DFT results

cubic MgTe in Fm-3m
functional: PBEsol
remark: without LO-TO splitting
maximum zone-center phonon frequency (no LO-TO splitting): 156 1/cm
lab value: MgTe (phase not stated): zone-centre TO phonon 235 cm⁻¹ (300 K, Raman spectroscopy)

SiO2 in P6222, +2.4% biaxial strain in the (0001) plane, other dimensions held
functional: PW91
calculated E_gap: 5.33 eV
lab value: unstrained SiO2 (phase not stated): band gap 9.1 eV (298 K)

monoclinic Ti2P2As3Br3 in Cm
functional: PBE+D3(BJ)
V/N: 21.9 Å3/atom

trigonal Ca2ZrVS6 in P-3m1
functional: SevenNet-l3i5 (machine-learned potential)
frequency of the lowest Γ-point optical mode (negative values denote imaginary frequencies): -132.3 1/cm

orthorhombic PtPdSi2 in Pmn2_1, at p = 6 GPa
functional: r2SCAN
density of states within about 0.2 eV of the Fermi energy: 0.217 states/eV per atom

orthorhombic Ru3CN2 in Amm2
functional: PET-OMat-S (machine-learned potential)
frequency of the lowest Γ-point optical mode (negative values denote imaginary frequencies): -151.7 1/cm

monoclinic Cd3ZnS3Se in Pm
functional: PBEsol
calculated E_gap: 1.09 eV

monoclinic Zr2As3PS12 in Pm, applied [001]–[010] shear of +0.75%
functional: LDA
remark: doubtful
direction-averaged hole mass mh (harmonic mean): 0.818 m_e

monoclinic NaHS in P2_1/m, applied [001]–[010] shear of +1.8%
functional: PBEsol
average nearest-neighbor distance ⟨dNN⟩: 1.769 Å
minimum distance from S to its nearest neighbors: 1.366 Å
distance from S to its farthest first-shell neighbor: 1.366 Å

monoclinic ZrNbMo2N4 in P2/m, (001) in-plane biaxial strain of +0.75%
functional: PBEsol
distance from N to its farthest first-shell neighbor: 2.267 Å
out-of-plane strain normal to (001): -0.352 %

trigonal Ru6Ir in P-3m1, at p = 3 GPa
functional: SevenNet-l3i5 (machine-learned potential)
V/N: 13.9 Å3/atom

orthorhombic HfGeO4 in Cmmm, (001) in-plane biaxial strain of -1.5%
functional: LDA
frequency of the lowest Γ-point optical mode (negative values denote imaginary frequencies): 101.5 1/cm